Computed values

H interstitial defect near the Al₂O₃–Al₀.₂₅Ga₀.₇₅N(0001) interface, 4.6 Å into the Al0.25Ga0.75N from interface 1, the Ga face, (0001), of Al0.25Ga0.75N against Al2O3, bonded to 1 N at charge +1, bonded to 1 Al + 2 Ga at charge -1 by HISS (remark: one site in one model; a metastable level in HSE06; the H stays a proton, with its electrons on the stack's own atoms; its depth differs with its charge; the same calculation in HSE06 missed its lab check) → E(0/-1) − E_V, with E_V of Al₀.₂₅Ga₀.₇₅N 2.54 eV
H_i near the Si₃N₄/Al₀.₂₅Ga₀.₇₅N interface, both polar faces of Al₀.₂₅Ga₀.₇₅N, 1.2 Å into the Al0.25Ga0.75N from interface 1, the metal face, (0001), of Al0.25Ga0.75N against Si3N4, bonded to 1 N at charge +1, bonded to 2 Al + 1 Ga at charge -1 by HSE06 (remark: one site in one model; a metastable level; the H stays a proton, with its electrons on the stack's own atoms; this method missed its lab check) → E(+1/0) − E_V, with E_V of Al₀.₂₅Ga₀.₇₅N 3.69 eV, E_CBM(Al₀.₂₅Ga₀.₇₅N) − ε(+1/0) 0.03 eV, (+1/0) charge transition level above the a-Si₃N₄ VBM 2.94 eV, CTL (+1/0) depth below the a-Si₃N₄ CBM 1.50 eV